Calculations on Sc3SeS2 [Immm] with DFT-r2SCAN yield a formation energy of -2.03 eV atom⁻¹.
With DFT-r2SCAN, we obtain for HfAlS [#129] a c-axis resistivity scaling figure of merit (ρ_0λ) of 94.12 10⁻¹⁶ Ω m².
Calculations on AlB2N3 [P3m1] (+2% biaxial strain in the (11-20) plane) with GW (G0W0@r2SCAN) yield a computed E_g^dir of 5.856 eV.
With MS1, we obtain for In3PtSn8 [#221] a formation energy of -0.06 eV atom⁻¹.
With DFT-HSE06, we obtain for Ba2ZnSeO6 [#225] a softest optical mode frequency at q = 0 (negative if unstable) of 122.7 1/cm.
In the lab, MgGeO3 (phase not stated) shows a refractive index of 1.759 (at 589 nm, greatest principal value). With HSE06+BSE, we obtain for ilmenite-type MgGeO3 an index of refraction n at a wavelength of 589 nm accounting for electron-hole attraction of 1.905.
Calculations on OsAsSb [#31] with B1WC yield a computed E_gap of 1.25 eV.
Calculations on AlO [#139] with DFT (LDA) yield a cell volume per atom of 12.5 Å^3/atom.